compound  system  theory  remark  result
RP-phase Sr4Ti3O10  (001) film at -2% biaxial strain, space group Cmce, the ideal Ruddlesden-Popper cell's axes a ≤ b, single domain at 0 K and fixed strain  GGA-PBEsol  the same calculation in r2SCAN+rVV10 missed its lab check  ΔD/(ε_0 ΔE) normal to the film between E = ±1 MV/cm 53.9; out-of-plane induced polarization at 1 MV/cm 4.68 μC/cm2; ESD (1 MV/cm, field normal to film) 2.33 J/cm³
initially bare Ru(0001), after adsorbing 7.9 Br per nm²  0.76 nm² cell  r2SCAN+rVV10  -  total number of ruptured back bonds in the cell 0.0
a free-standing (111) film of 10 cation layers cut from polar orthorhombic (Pca21) ZrO2  polar axis c, with 1 × (F⁻ added on the positive face and O replaced by F on the negative face) per 46 Å² cell  one-shot HSE06 on r2SCAN+rVV10 orbitals and geometries  not checked against measurements; the k-mesh can miss a band edge  depth of the bulk conduction band minimum below the vacuum level of the positive polar face 2.62 eV; E_ea relative to the bulk conduction-band edge (negatively polarised face) 2.20 eV
COS adsorbed on bare NiSi(010), in the setting Pnma, whose b is the shortest axis  coverage 0.89 per nm², intact  rev-vdW-DF2  not checked against measurements; the thin slab distorts; the surface is metastable, as it has a lower form  ΔE_ads (negative means binding) -1.63 eV
V_O + 1H defect complex in low-density a-InGaZnO4, ρ = 4.75 g cm⁻³  site average, E_F at the conduction-band edge, referenced to ½O2 and ½H2  HISS  a learned potential made the glass; not checked against measurements; some of its traps are shallow in r2SCAN, and may ionise in a larger cell  formation energy at charge -1 4.12 eV
tetragonal (P42/nmc) ZrO2 with Ge on 18.8% of the cation sites  stress-free, one quasi-random Zr26Ge6O64 cell  GGA-PBEsol  not checked against measurements  min(a_pc, b_pc, c_pc) 5.017 angstrom; middle pseudocubic lattice parameter 5.017 angstrom; longest cell edge in the pseudocubic setting 5.218 angstrom
polar orthorhombic (Pca21) HfO2 with Sr on 6.25% of the cation sites and compensating vacancies on 3.12% of the O sites  stress-free, one quasi-random Hf30Sr2O62 cell, single domain, axis 1 the long one and 3 along the polarization as counted from fluorite  r²SCAN  not checked against measurements  elastic constant C11 346 GPa; elastic constant C22 358 GPa; elastic constant C33 366 GPa; elastic constant C23 118 GPa; elastic constant C13 105 GPa; elastic constant C12 131 GPa
interstitial H in the subsurface of Si-terminated CoSi2(111)  H adlayer at 10.1 at./nm² (5 at./cell), most weakly held atom buried at its energetically preferred site 2.58–5.16 Å down, rest of the layer still on the surface  rev-vdW-DF2  -  H z-coordinate relative to the top atoms of the clean slab (positive towards vacuum) -4.66 angstrom; r(H–nearest Co) 1.48 angstrom; r(H···H) to the closest other H in the layer 5.90 angstrom; H Bader charge -0.27 e